First-principles data

- Cu2HgAl2S5 [Cm], Cm order with 53% unlike pairs: HSE06 (remark: doubtful: it includes the strain energy of another functional's geometry) E_rel (reference: Cm ordering, 68% unlike pairs) 65.26 meV per atom